First-principles data

[DFT-HSE06] hexagonal VAl5(10-10) surface [P6322], film thickness 8.4 Å: density of states within about 0.2 eV of the Fermi energy = 0.328 states/eV per atom, spin polarization P close to the Fermi level = -21.03 %, maximum local spin moment = 2.587 μB
[DFT-PBEsol] langasite-type Ca3Ga3Si2TaO14, F on the O site (F_O) (next to 1 Ga and 1 Ta), site fraction 1/28: calculated maximum bandgap in the neighbourhood of the Fermi energy = 3.760 eV, calculated energy separation between the highest filled and lowest empty states = 0.000 eV
[SevenNet-0+D3(BJ) (machine-learned potential)] orthorhombic ScTaO4 (scandium tantalate) [Pmn21]: formation energy = -3.1 eV/atom
[MS-PBEl] Sn2O3 (tin sesquioxide), Bi on the Sn site (Bi_Sn) (6-fold site) in a sheet, site fraction 1/12: net spin magnetic moment per cell = 1 μB, maximum local spin moment = 0.196 μB
[DFT-PBEsol] tetragonal FeCo3Al2 [P4/mmm], Cu on the Co site (Cu_Co) (8-fold site), site fraction 1/12: net spin magnetic moment per cell = 21.38 μB, maximum local spin moment = 2.824 μB
[DFT-PBEsol] Cs2PdH4 [P42/mnm], (100) surface, 12.2 Å film: ionization potential = 4.2 eV
[DFT-PBEsol] Sc2AgAl2 [P4/mbm], Cd substituting for Ag, 1 in 6: density of states within about 0.4 eV of the Fermi energy = 0.690 states/eV per atom
[r²SCAN+D4] orthorhombic Zn3Ga2Si3N8 [Cmm2]: calculated maximum bandgap in the neighbourhood of the Fermi energy = 0.844 eV, calculated energy separation between the highest filled and lowest empty states = 0.844 eV
[DFT (LDA)] KMnF3, (100) film, about 9 Å thick, with Cl for the outermost F: ionization potential = 5.2 eV
[DFT-PBEsol] monoclinic Ca5MgTe4S2 [C2/m]: hole effective mass (harmonic mean over directions) = 0.332 m_e
[DFT-PBEsol] monoclinic Co2Pt2Ni7 [C2/m]: density of states within about 0.4 eV of the Fermi energy = 1.339 states/eV per atom, spin polarization P close to the Fermi level = -52.84 %, VRH shear modulus G = 102.9 GPa, modulus of elasticity (Hill average) = 270.1 GPa, maximum local spin moment = 1.788 μB, Voigt-Reuss-Hill Poisson ratio ν_VRH = 0.312
[optPBE-vdW] rhombohedral Hf3NbN4(11-20) surface [R-3m], film thickness 4.7 Å: vacuum work function = 4.0 eV
[AM05] triclinic MgPb3S3Se [P1], neutral vacant Pb site (Va_Pb) (site 2 of 3), 32-atom simulation cell, with respect to the elemental phases (remark: doubtful: it includes the strain energy of another functional's geometry): ΔE_f = 2.5 eV
[MEAM (force field)] orthorhombic CoPd2(001) surface [Immm], film thickness 12.1 Å: surface energy per unit area = 2.0 J/m²
[DFT-r2SCAN] tetragonal Ta2Mo5 [I4/mmm]: lattice parameter along the a axis = 3.189 angstrom, c-axis lattice parameter = 22.41 angstrom, density = 12.27 g/cc, average nearest-neighbor distance = 2.746 angstrom, shortest nearest-neighbor distance = 2.720 angstrom
[GW (G0W0 from r²SCAN)] chalcopyrite CuBSe2, Fe on the B site (Fe_B), site fraction 1/10 (remark: doubtful): calculated maximum bandgap in the neighbourhood of the Fermi energy = 1.327 eV, calculated energy separation between the highest filled and lowest empty states = 1.327 eV
[DFT (LDA)] monoclinic VSnPtSe6 [Cm], 2D form, 1L (remark: doubtful): CBM depth below vacuum = 5.1 eV
[DFT-PBEsol] tetragonal Ca3Zn2Ga(110) surface [P4/mmm], film thickness 10.2 Å: surface energy per unit area = 0.7 J/m²
[DFT-PBEsol] rhombohedral CoPt2Pd(11-20) surface [R-3m], film thickness 8.1 Å: average nearest-neighbor distance = 2.551 angstrom, vertical distance between the film's topmost and bottommost nuclei = 6.827 angstrom, shortest nearest-neighbor distance = 2.397 angstrom
[DFT-r2SCAN] NiAs-type titanium monoselenide, Hf on the Ti site (Hf_Ti), site fraction 1/18: density of states within about 0.4 eV of the Fermi energy = 0.655 states/eV per atom
[HSEsol] Mo3S5Te, P substituting for S (site 3 of 5) in a sheet, 1 in 15 (remark: doubtful): CBM depth below vacuum = 5.0 eV
[DFT (LDA)] orthorhombic ordered Sn0.5Ge0.5InP2 [Fmm2], neutral vacant Ge site (Va_Ge), 32-atom simulation cell, with respect to the elemental phases (remark: doubtful: it includes the strain energy of another functional's geometry): ΔE_f = 1.1 eV
[BEEF-vdW] orthorhombic Mn13Fe3 [Amm2], Zn on the Fe site (Zn_Fe) (next to 2 Fe and 10 Mn), site fraction 1/6 (remark: doubtful: it includes the strain energy of another functional's geometry): substitutional energy = 7.3 eV
[rev-vdW-DF2] As9Se4S2 [P-1]: formation energy = -0.1 eV/atom
[DFT-PBEsol] monoclinic Ag2MnF6 [C2/m], Pb on the Ag site (Pb_Ag), site fraction 1/6: net spin magnetic moment per cell = 10 μB, maximum local spin moment = 2.845 μB
[vdW-DF-cx] HfNbSn [I4/mmm], (100) surface, 8.0 Å film (remark: doubtful: it includes the strain energy of another functional's geometry): surface energy per unit area = 2.3 J/m²
[AM05] rhombohedral Y5Sc3As8 [R-3m], neutral vacant As site (Va_As) (next to 3 Sc and 3 Y), calculated in a cell of 32 atoms (remark: doubtful): net spin magnetic moment per cell = 0.256 μB, maximum local spin moment = 0.015 μB
[DFT-HSE06] CuBiSF2 [Cmcm]: lattice parameter along the a axis = 3.854 angstrom, unit-cell parameter b = 13.19 angstrom, c-axis lattice parameter = 7.223 angstrom, density = 6.196 g/cc, average nearest-neighbor distance = 2.256 angstrom, average distance between Bi and its 8 nearest neighbours = 2.546 angstrom
[DFT-r2SCAN] Au4In3Sb3 [P3m1]: frequency of the lowest Γ-point optical mode (negative values denote imaginary frequencies) = 19.60 cm⁻¹
[DFT-HSE06] tetragonal NbRhCoGa [I-4m2]: density of states within about 0.4 eV of the Fermi energy = 0.163 states/eV per atom, VRH shear modulus G = 95.85 GPa, modulus of elasticity (Hill average) = 252.3 GPa, elastic stiffness c11 = 297.2 GPa, elastic stiffness c12 = 196.9 GPa, elastic stiffness c13 = 176.2 GPa
[DFT-HSE06] TiTa2VSi8 [C2], neutral Si vacancy (next to 2 Si, 4 Ta and 2 Ti), 36-atom cell: density of states within about 0.4 eV of the Fermi energy = 0.296 states/eV per atom
[rVV10] hexagonal Y3Ir2In4 [P-6], Au on the Ir site (Au_Ir) (next to 3 In and 6 Y), 25% Au substitution: density of states within about 0.4 eV of the Fermi energy = 0.533 states/eV per atom